intermetallic LaSn (space group Cmcm, No. 63), +4.5% shear, axes [100] and [010] by r2SCAN -> density of states within about 0.2 eV of the Fermi level 0.755 states/eV per atom, mean Fermi velocity 3.487 10⁵ m/s, energy relative to the unstrained cell 5.795 meV/atom, shear stress 1.281 GPa
GaBSb2 (space group R3m) by PBEsol -> volume 22.9 Å³/atom
RhNi3 (space group Pmmn) by PBEsol -> bulk modulus 238 GPa
InGa5Te3Se3 (space group Cm, No. 8), ε_biax = +1% in the (001) plane by M06-SX -> theoretical band gap 1.81 eV